C dopant in Al12Ga33In3N48 under an applied strain of −0.45%
functional: HSE (32% exact exchange) with Kumagai-Oba charge correction
depth of E(+/−): 0.306 eV
U_eff: 0.538 eV
optical ionisation energy: 1.05 eV

Sn dopant in Al27Ga21N48 under an applied strain of −1.5%
functional: our DFT code (r2SCAN, Freysoldt)
depth of E(+/−): 0.0517 eV
U_eff: -0.0142 eV
optical ionisation energy: 1.36 eV

Sn dopant in Al30Ga16B2N48 under an applied strain of +1%
functional: VASP (PBEsol, Makov-Payne)
depth of E(+/−): -0.307 eV
U_eff: 0.718 eV

Al36Ga7In5N48 doped with selenium
functional: HSE (32% exact exchange) with Kumagai-Oba charge correction
depth of E(+/−): 0.181 eV
optical ionisation energy: 1.18 eV

Ge in Al26Ga22N48
functional: VASP (PBEsol, Makov-Payne)
depth of E(+/−): -0.473 eV
U_eff: 1.03 eV
optical ionisation energy: 1.17 eV

C dopant in Al16Ga30In2N48 under an applied strain of +0.6%
functional: VASP (PBEsol, Makov-Payne)
depth of E(+/−): -0.417 eV
U_eff: 0.905 eV
optical ionisation energy: 0.595 eV

Sn in Al48N48
functional: VASP (PBEsol, Makov-Payne)
depth of E(+/−): 0.747 eV
U_eff: -0.278 eV
optical ionisation energy: 1.95 eV

S in Al43In5N48
functional: our DFT code (r2SCAN, Freysoldt)
depth of E(+/−): -0.188 eV
optical ionisation energy: 0.762 eV